Q: What does r2SCAN meta-GGA give for tetragonal ThFeSi (P4/nmm)?
A: The formation enthalpy is -0.51 eV per atom.

Q: What does r2SCAN meta-GGA give for CaIrSb (Pnma)?
A: The formation enthalpy is -0.76 eV per atom.

Task: estimate the r2SCAN meta-GGA result for inverse perovskite Sr3GeO (Pnma).
Answer: formation enthalpy -1.60 eV per atom

Q: What does r2SCAN+rVV10 give for monoclinic Rb2Tl2TiO4 (P2_1/c)?
A: The formation enthalpy is -1.95 eV per atom.

Task: estimate the r2SCAN+rVV10 result for tetragonal SrSbSeF (P4/nmm).
Answer: formation enthalpy -2.25 eV per atom

Q: What does r2SCAN meta-GGA give for rhombohedral AsPSe3 (R3)?
A: The formation enthalpy is -0.02 eV per atom.

Q: What does r2SCAN meta-GGA give for tetragonal GaAl (P4/mmm)?
A: The formation enthalpy is 0.10 eV per atom.

Task: estimate the r2SCAN meta-GGA result for trigonal YZn4Al4P8 (P-3m1).
Answer: formation enthalpy -0.67 eV per atom

Q: What does r2SCAN meta-GGA give for Heusler Ru2TaGa?
A: The formation enthalpy is -0.66 eV per atom.

Q: What does r2SCAN meta-GGA give for cubic PtP3 (Im-3)?
A: The formation enthalpy is -0.44 eV per atom.

Task: estimate the r2SCAN meta-GGA result for NaTcO3 (Pm-3m).
Answer: formation enthalpy -1.77 eV per atom

Q: What does r2SCAN meta-GGA give for monoclinic Ca2InS2I3 (C2/m)?
A: The formation enthalpy is -1.54 eV per atom.

Task: estimate the r2SCAN meta-GGA result for alpha-ThSi2-type LaSi2 (I41/amd).
Answer: formation enthalpy -0.69 eV per atom
Experiment gives it a formation enthalpy of -44.4 kcal/mol (298 K).

Task: estimate the r2SCAN+rVV10 result for cubic PdAgSb (F-43m).
Answer: formation enthalpy -0.17 eV per atom

Q: What does r2SCAN+D4 give for Ge2Cl (P-3m1)?
A: The formation enthalpy is -0.44 eV per atom.

Q: What does r2SCAN meta-GGA give for L1₁-ordered PtCu?
A: The formation enthalpy is -0.18 eV per atom.